Calculated properties

1. Mo3Al5 (Cmmm): GAM atomic volume 14.9 Å³ per atom
2. Mg2Hg2Se3Te (P3m1), +2% biaxial strain in the (0001) plane: vdW-DF3-opt1 atomic volume 30.1 Å³ per atom
3. TiVW2N2 (Imm2): r2SCAN+SOC atomic volume 11.5 Å³ per atom
4. HgSnBiSb (I212121): r2SCAN atomic volume 36.6 Å³ per atom